Simulation summary

Compound  Symmetry  Theory  Result
RuMg₂RaH₈  P4₂/mmc  DFT-r2SCAN  volume per atom 11.4 Å³ per atom
Yb(OH)2Cl  Pnma  r2SCAN+rVV10  E_hull 0.0 meV per atom; E_coh 4.48 eV/atom; crystal density 5.95 g/cm^3; formation enthalpy with spin-orbit coupling -2.179 eV/atom
InCuY  P6₃/mmc  DFT-r2SCAN  Im ε_inter at ħω = 0.5 eV 30; Im ε_inter at ħω = 0.75 eV 32; Im ε_inter at ħω = 1 eV 20; Im ε_inter at ħω = 1.25 eV 14; Im ε_inter at ħω = 1.5 eV 19; Im ε_inter at ħω = 2 eV 10
LuB₁₂  Fm3̄m  DFT-r2SCAN  main component Vzz of the EFG tensor at Lu 0.00 ×10²¹ V/m²; main component Vzz of the EFG tensor at B 1.18 ×10²¹ V/m²; η of the EFG at B 0.91; absolute value of the nuclear quadrupole coupling constant of boron 1.16 MHz; B NQR frequency ν_NQR (highest line) 0.656 MHz
GdRbSe₂  P6₃/mmc  r2SCAN+rVV10 shifted to the HSE06 gap  E_onset (direct absorption, α = 1/μm) 3.12 eV; calculated onset–gap separation (E_onset − E_gap) 0.33 eV; E_onset (direct absorption, α = 10/μm) 3.44 eV; direct absorption coefficient at 589 nm 0.00 per μm; ideal solar cell efficiency for a 0.5 μm thick absorber with direct absorption only 4.2 %
SnPO₄  P2₁/c  DFT-r2SCAN  average QTAIM charge of Sn 2.16 e; average QTAIM charge of P 3.90 e; average QTAIM charge of O -1.51 e
Cu₂Ba₂O₃  C2/m  DFT-r2SCAN  effective mass mn* for electrons 31° away from the a axis 0.58 mₑ; me*[010] 1.5 mₑ; effective mass of electrons at an angle of 31° to the normal of the ab plane 1.7 mₑ
Co₅Mn₂Ti  I4/mmm  DFT-r2SCAN  density of states at the Fermi level 0.63 per eV per atom
MoCr₂F₈  C2/m  r2SCAN+U  ⟨V_Bader⟩(Cr) 8.8 Å^3; ⟨V_Bader⟩(Mo) 13.0 Å^3; ⟨V_Bader⟩(F) 13.6 Å^3
ZrPu₃K₄O₁₂  Im3̄m  DFT-r2SCAN  valence-band separation Ev1 − Ev2 within the VBM spin channel 0.26 eV
NiGdGe  Pnma  DFT-r2SCAN  average QTAIM charge of Gd 1.50 e; average QTAIM charge of Ni -0.61 e; average QTAIM charge of Ge -0.89 e
URbCs₂Se₄  P2/m  r2SCAN+rVV10 shifted to the HSE06 gap  calculated onset–gap separation (E_onset − E_gap) 0.24 eV; E_onset (direct absorption, α = 10/μm) 2.50 eV; direct absorption coefficient at 589 nm 1.4 per μm; ideal solar cell efficiency for a 0.5 μm thick absorber with direct absorption only 19.9 %